First-principles data

According to hybrid DFT (HSE06), the nitrogen–tin complex (NGe–SnGe) in germanium (net spin 1 μB at charge 0 and 0 μB at charge -1) (remark: one vibration describes it poorly; from an extrapolated curve; such barriers missed their lab check, and real ones can be far lower) has a classical hole trapping barrier from configuration-coordinate potential energy curves, defect charge -1 before capture of 0.00 eV.
According to hybrid DFT (HSE06), Os on Mg's site in MgO (Fm-3m) (net spin 2 μB at charge +2 and 1 μB at charge +1) (remark: the carrier changes its orbital on the way; from an extrapolated curve; such barriers missed their lab check, and real ones can be far lower) has a classical barrier to electron trapping by the defect in charge state +2, from configuration-coordinate curves of 1.80 eV and a classical hole trapping barrier from configuration-coordinate potential energy curves, defect charge +1 before capture of 0.37 eV.
At the DD-r²SCAN level, Bi on La's site in hexagonal La2O3 (P-3m1) (net spin 0 μB at charge 0 and 1 μB at charge -1, in a metastable form at charge 0) (remark: one charge is never the lowest (negative U); from an extrapolated curve; such barriers missed their lab check, and real ones can be far lower) shows a classical barrier to electron trapping by the defect in charge state 0, from configuration-coordinate curves of 0.00 eV and a Marcus barrier height for electron trapping at the defect with charge 0 of 0.00 eV.
At the HISS level, the sulfur–vacancy complex (SN–VGa) in gallium(III) nitride (net spin 1 μB at charge -1 and 0 μB at charge -2) (remark: from an extrapolated curve; such barriers missed their lab check, and real ones can be far lower) shows a classical hole trapping barrier from configuration-coordinate potential energy curves, defect charge -2 before capture of 1.22 eV.